First-principles data

LDA gives a neutral iron antisite on the cobalt site in CoFeO₆Sr₂ in Fm3̄m (40-atom supercell) a D(E) averaged from about 0.4 eV below to about 0.4 eV above EF of 0.330 states/eV per atom, a spin polarisation of the electronic states near the Fermi level of -44.95 % and a largest atomic spin magnetic moment of 2.429 Bohr magnetons. PBEsol predicts that Pb substituting for Bi in Cu12AlZnBi2 in P-6m2 (25% Pb) has a D(E) averaged from about 0.4 eV below to about 0.4 eV above EF of 0.307 states/eV per atom. revTPSS gives Y3Pd4 in R-3 a D(E) averaged from about 0.4 eV below to about 0.4 eV above EF of 0.521 states/eV per atom. PBE predicts that CuLiSb₆Zr₄ in I4̄2m has a D(E) averaged from about 0.4 eV below to about 0.4 eV above EF of 0.554 states/eV per atom. WC predicts that yttrium replacing strontium in Al₄Sr in I4/mmm (1 out of 5) has a D(E) averaged from about 0.4 eV below to about 0.4 eV above EF of 0.366 states/eV per atom. r2SCAN predicts that Ir₂Pd in I4/mmm (-0.8% biaxial strain in the (001) plane) (remark: doubtful: the average over energy may be far from the value at the Fermi level itself, and can even change the other way) has a D(E) averaged from about 0.4 eV below to about 0.4 eV above EF of 1.123 states/eV per atom. PBEsol predicts that sulfur replacing chlorine in AsClFe₂ in P4mm (doped with 25% sulfur) has a D(E) averaged from about 0.4 eV below to about 0.4 eV above EF of 0.617 states/eV per atom, a spin polarisation of the electronic states near the Fermi level of -10.73 %, a total magnetization of the cell of 15.97 Bohr magnetons and a largest atomic spin magnetic moment of 2.197 Bohr magnetons. PBEsol predicts that Mg substituting for Ti in TiSb2 in I4/mcm (1 in 8) has a D(E) averaged from about 0.4 eV below to about 0.4 eV above EF of 0.481 states/eV per atom. PBE predicts that a neutral gallium vacancy defect in AgGa₂ in P4/mmm (24-atom supercell) has a D(E) averaged from about 0.4 eV below to about 0.4 eV above EF of 0.357 states/eV per atom. LDA predicts that In substituting for Si in FeB-type LaSi in Pnma (25% In) has a D(E) averaged from about 0.4 eV below to about 0.4 eV above EF of 0.864 states/eV per atom. PBEsol gives Co₃FeMn₂Ni₆ in Pmm2 a D(E) averaged from about 0.4 eV below to about 0.4 eV above EF of 1.122 states/eV per atom, a spin polarisation of the electronic states near the Fermi level of -17.78 % and a largest atomic spin magnetic moment of 3.105 Bohr magnetons. LDA gives tin replacing silicon (next to 1 Co, 3 Si and 3 V) in Co₂Si₆V in P3̄m1 (1 out of 24) a D(E) averaged from about 0.4 eV below to about 0.4 eV above EF of 0.492 states/eV per atom.